First-principles data

Calculations on a C atom occupying a N lattice site in wurtzite GaN (space group P6<sub>3</sub>mc) with HSE06 hybrid DFT yield an E<sub>ZPL</sub> (electron capture, initial charge 0) of 2.35 eV, a relaxation energy for electron capture in charge state 0 of 0.57 eV, an avg. phonon energy (e⁻ capture at q = 0) of 63 meV, a lower bound on the Huang–Rhys factor S for electron capture in charge state 0 of 9.0, a classical energy barrier to non-radiative electron capture by the defect in charge state 0 of 1.40 eV and a peak emission energy E<sub>em</sub> for electron capture at charge 0 (if radiative) of 1.78 eV.